Task: estimate the r²SCAN result for CdZn3O4 in Pmn2_1.
Answer: a-axis electron effective mass 0.16 m0, effective mass of electrons along the crystallographic b axis 0.17 m0 and electron effective mass along the c axis 0.17 m0